Calculated properties

When Pb4Sn2Te5Se [C2/m] is calculated with PBEsol, the energy of formation is -0.36 eV/atom.